DFT results

WZnSi [Cmcm] / a learned potential, on a structure that the potential relaxed and DFT didn't / equilibrium volume V_0 from ML force field relaxation only (no DFT relaxation): 14.17 Å³/atom / MLIP formation energy (MLIP-relaxed structure, no DFT relaxation): 0.081 eV per atom / MLP-predicted formation energy with respect to competing phases for a structure relaxed by the MLP only, without DFT: 231 meV per atom
Sc3Rh4Al [R-3m] / DFT-r2SCAN / λ × mean-squared phonon energy: 40 meV² / r2SCAN logarithmically averaged phonon energy ħω_log, with the spin-orbit coupling correction if any: 18.8 meV
Zn2Al2Ge [I4/mmm] / vdW-DF-cx / average volume per atom: 16.0 Å³/atom
palladium diarsenide (PdAs2) [Pnnm] / DFT-r2SCAN / electrical resistivity due to phonon scattering at 300 K in the direction of highest conductivity, calculated with r²SCAN: 16.16 μΩ·cm / ρ_max/ρ_min over crystal directions in r2SCAN: 1.28 / phonon contribution to the resistivity at 77 K (Ziman formula, r2SCAN meta-GGA): 2.58 μΩ·cm / r2SCAN relative temperature coefficient of the electron-phonon resistivity, d(ln ρ)/dT, at 300 K: 0.368 % per K / r2SCAN Drude scattering time τ at 300 K: 22.7 fs / ħω_p (r²SCAN): 3.50 eV
Pb9Cu4Se9S2 [C2/m] / DFT-r2SCAN / ρ: 7.67 g/cm³ / ΔE vs. competing phases: 49 meV per atom / crystal binding energy relative to isolated atoms: 3.41 eV per atom
Ga5O3(BO3)3 [R-3c] / DFT-HSE06 / ΔE_f: -2.06 eV per atom
BiSbB6O12 [P2] / r²SCANh / high-frequency dielectric constant: 3.19 / lowest zone-centre optical mode frequency: 62 cm^-1 / highest zone-centre vibrational frequency including the LO shift: 1549 cm^-1
Lu2W3O12 [R-3c] / DFT-r2SCAN / ΔE_f: -2.83 eV per atom
Ru2Ir2BeSi2 [Pnma] / DFT-PBEsol / ρ: 12.65 g/cm³ / ΔE vs. competing phases: 65 meV per atom / D(E_F): 0.35 per eV per atom
CaLuB3O7 [Cmm2] / DFT-r2SCAN / average volume per atom: 9.1 Å³/atom
Cd4SiAs4 [P-421c] / DFT-HSE06 / calculated E_g (direct): 0.45 eV
KNbO3 [Amm2] / r²SCAN, an upper bound / polar well depth: 9.2 meV per atom / polarization switching barrier: 9.2 meV per atom
kesterite Ag2ZnGeS4 / DFT-r2SCAN / optical dielectric constant calculated with r2SCAN: 6.48
tantalum dioxybromide (TaO2Br) [P4/mmm] / DFT-r2SCAN / ρ: 5.81 g/cm³ / ΔE vs. competing phases: 25 meV per atom / crystal binding energy relative to isolated atoms: 6.22 eV per atom
chalcopyrite ZnSnP2 [I-42d] / G0W0 with spin-orbit coupling / calculated energy gap: 1.64 eV [experimental value: band gap 1.62 eV]
cristobalite-type BPO4 [I-4] / DD-RSH-CAM / calculated energy gap: 12.42 eV
indium nitride (InN) [P63mc], (10-10) surface / DFT-r2SCAN / specific surface energy: 1.78 J/m2
Hg2Ta2O7 pyrochlore / DFT-HSE06 / calculated energy gap: 2.10 eV [experimental value: band gap 1.8 eV]
NaMo3N4 [R3m] / isotropic Eliashberg theory in r²SCAN / r2SCAN-based critical temperature within the isotropic Migdal–Eliashberg formalism: 3.5 K
Zr2CCl2 [P-3m1] / DFT-r2SCAN / ρ: 4.64 g/cm³ / ΔE vs. competing phases: -118 meV per atom / crystal binding energy relative to isolated atoms: 6.04 eV per atom / D(E_F): 0.27 per eV per atom
MoB2S4 [R-3m] / r²SCAN+rVV10 / B_0: 59 GPa
holmium digallide (HoGa2) [P6/mmm] / DFT-r2SCAN (remark: 4f moments left out) / magnetic moment: 0.00 μ_B/atom
BaTiSi2O7 [P4bm], (111) surface / DFT-r2SCAN (remark: may be polar) / specific surface energy: 1.21 J/m2
LiAuSb [P63/mmc] / DFT-PBEsol / average volume per atom: 19.6 Å³/atom